Calculated properties

Task: estimate the G0W0@ωB97X-D3(BJ)//ωB97X-D3(BJ) result for gaseous Fe(acac)3 (name: tris(acetylacetonato)iron) (remark: not checked against measurements).
Answer: binding energy of occupied level 43 (counted from the highest, with levels of like energy grouped) 23.7 eV, binding energy of occupied level 44 (counted from the highest, with levels of like energy grouped) 24.4 eV, binding energy of occupied level 45 (counted from the highest, with levels of like energy grouped) 31.0 eV and binding energy of occupied level 46 (counted from the highest, with levels of like energy grouped) 31.4 eV